Simulation summary

At the PBEsol level, AlC [No. 194] shows a DOS near EF (about ±0.2 eV) of 0.485 states/eV per atom and a mean carrier speed at the Fermi energy of 4.867 10⁵ m/s.
At the SevenNet-0 (machine-learned potential) level, AlMn3Mg2Te8 [No. 166] shows an elastic stiffness constant C44 of 3.77 GPa, a Poisson's ratio νH in the Hill approximation of 0.437, a vL (polycrystal) of 2.837 km s⁻¹, a transverse sound velocity vt of the polycrystalline aggregate of 0.947 km s⁻¹ and an elastic-constant Debye temperature TD of 103.8 K.
At the r²SCAN+rVV10 level, SnSSe [No. 12] (-1% uniaxial strain along [010]) (remark: doubtful) shows an orientationally averaged effective hole mass (harmonic average) of 0.398 m_e.
According to PET-OMat-S (machine-learned potential), Sr2RbAsBr2 [No. 187] has a lowest Γ-point phonon frequency excluding acoustic modes (imaginary reported as negative) of 37.17 1/cm.
According to PBE+D3(BJ), ScB5N6 [No. 187] has an average volume per atom of 10 Å³ per atom.
According to HSE06@PBE, HgMg2Ba3B3O9F3 [No. 146] has a calculated band gap of 4.4 eV.
According to PBE, Ge3Si3N8 [No. 6] has an orientationally averaged effective hole mass (harmonic average) of 1.290 m_e.
At the MACE-MPA-0 (machine-learned potential) level, GeTaCSn [Pmm2] (remark: doubtful: it relaxed to a cell whose proportions differ from the given one's by over 8%) shows an average volume per atom of 20 Å³ per atom.
According to PBEsol, MoNbN2 [No. 164] (-1% uniaxial strain along [0001]) has a DOS near EF (about ±0.2 eV) of 0.378 states/eV per atom, an energy difference ΔE with respect to the unstrained lattice of 2.499 meV/atom and a σ (uniaxial, tension positive) of -7.420 GPa.
According to PBE, Sc4N3F3 [C2] (-2% uniaxial strain along [100]) has a calculated band gap of 2.0 eV.
At the r2SCAN level, CaSe2 [No. 139] shows a D_calc of 3.968 g/cm3, a mean nearest-neighbor separation of 2.636 angstrom, a cell length a of 3.959 angstrom, a unit-cell parameter c of 10.57 angstrom and a mean distance between the Se site and its first-shell neighbors of 2.428 angstrom.
According to PBEsol, Sn2In2Ag [No. 107] has a formation energy from the elements of 0.0 eV per atom.
According to WC, a sheet of Fe2STe (+2.4% uniaxial strain in its plane, at right angles to a shortest lattice vector) (remark: doubtful) has a calculated band gap of 0.0 eV.
According to PBE+D3(BJ), Sc2TeSe [P3m1] (-0.75% uniaxial strain along [1-100]) has an average volume per atom of 24 Å³ per atom.
At the HSE06@PBE level, anhydrite (CaSO4) [No. 63] (-0.8% uniaxial strain along [100]) shows a calculated lowest direct band-gap energy E_dir of 8.664 eV.
At the LDA level, TiMg2SiO6 [No. 146] (+3% uniaxial strain along [0001], other dimensions held) shows a calculated band gap of 3.4 eV.